crystal, case, theory, remark, energy of the conduction valley at K relative to the band edge in the undoped host [eV], doping-induced change in the energy of the K electron valley above the conduction band edge [eV], depth of the valence valley at K below the valence band edge in the undoped host [eV], doped-minus-undoped depth of the valence valley at K below the valence band edge [eV]
Re-doped 2H-MoTe2 (P63/mmc) with 2% of Mo sites substituted (2.6×10²⁰ cm⁻³), "bulk layered material, dopants in the neutral charge state, periodically repeated, pristine-host r2SCAN+rVV10 cell, C2v (mm2) point symmetry at the dopant site, without SOC", r2SCAN on r2SCAN+rVV10 geometries, "not checked against measurements; another form is close in energy, and other methods may prefer it", 0.138, -0.014, 0.071, -0.006
Tc-doped 2H-MoTe2 (P63/mmc) with 4.17% of Mo sites substituted (5.4×10²⁰ cm⁻³), "bulk layered material, dopants in the neutral charge state, periodically repeated, pristine-host r2SCAN+rVV10 cell, C2v (mm2) point symmetry at the dopant site, without SOC", r2SCAN on r2SCAN+rVV10 geometries, "not checked against measurements; another form is close in energy, and other methods may prefer it", 0.139, -0.019, 0.071, -0.008